Simulation summary

According to DFT-r2SCAN, ordered Nb0.75Ta0.25Co (P4/mmm) has a net spin moment of 0.91 μB per atom.
At the BEEF-vdW level, Sc5Fe4Pd (P4/mmm) shows a net spin moment of 0.55 μB per atom.
At the BEEF-vdW level, barium yttrium iron oxide (Ba2YFe3O8) (P4/mmm) shows a net spin moment of 0.92 μB per atom.
At the GAM level, double perovskite DyBa2SbO6 shows a net spin moment of 0.50 μB per atom.
According to DFT-HSE06, tantalum manganese platinum carbide (TaMn4PtC2) (Immm) (remark: doubtful: it relaxed to a cell whose proportions differ from the given one's by over 8%) has a net spin moment of 1.93 μB per atom.
According to DFT (LDA), Zr2CoNiPb2 intermetallic (P-4m2) has a net spin moment of 0.00 μB per atom.
According to DFT-r2SCAN, barium lanthanum ruthenium oxide (BaLaRu2O6) (P4/mmm) has a net spin moment of 0.31 μB per atom.
According to SCAN, manganese distannide (I4/mcm) (+2.4% uniaxial strain along [001]) has a net spin moment of 0.83 μB per atom.